Calculated properties

diamond cubic silicon [Fd-3m, No. 227], defect pair of a substitutional indium atom and a fluorine interstitial, net charge 0 e; r²SCAN (remark: such values missed their lab check; one k-point can split like atoms by about 0.3 eV; the frozen core may make Si's shifts 10 to 20% too large); Si 2p BE shift vs. defect-free bulk in the initial-state approximation (single atom 3.8 Å from the defect centre, higher-valued of 2 environments at this distance) 0.05 eV; initial-state ΔBE(Si 2p) vs. defect-free crystal (single atom at r = 4.1 Å from defect center) -0.08 eV; average initial-state Si 2p core-level shift (CLS, binding-energy scale) from pristine bulk for 2 atoms in the shell 4.2 Å from the defect center, lower in value of the shell's 2 environments -0.01 eV; silicon 2p initial-state chemical shift in binding energy, referenced to the perfect lattice and averaged over the 2 atoms in the higher-valued of 2 distinct sets lying 4.2 Å from the centre of the defect 0.09 eV; initial-state ΔBE(Si 2p) vs. defect-free crystal (single atom at r = 4.4 Å from defect center) 0.09 eV; initial-state ΔBE(Si 2p) vs. defect-free crystal (single atom at r = 5.8 Å from defect center) 0.10 eV
4H-SiC [P63mc], interstitial C next to interstitial H, 4H polytype, charge -1, on the C site with 4 Si at 1.88 to 1.90 Å; r²SCAN (remark: such values missed their lab check; the frozen core may make Si's shifts 10 to 20% too large); initial-state ΔBE(Si 2p) vs. defect-free crystal (single atom at r = 1.9 Å from defect center) -1.15 eV; initial-state ΔBE(Si 2p) vs. defect-free crystal (single atom at r = 2.0 Å from defect center) -0.57 eV; initial-state ΔBE(Si 2p) vs. defect-free crystal (single atom at r = 2.2 Å from defect center) -0.63 eV; initial-state ΔBE(Si 2p) vs. defect-free crystal (single atom at r = 2.5 Å from defect center) -0.33 eV; initial-state ΔBE(Si 2p) vs. defect-free crystal (single atom at r = 2.6 Å from defect center) -0.26 eV; initial-state ΔBE(Si 2p) vs. defect-free crystal (single atom at r = 2.8 Å from defect center) -0.40 eV